DFT results

Calculations on AgZrVO5 (C2/c) with r2SCAN yield a density of 4.75 g/cm³.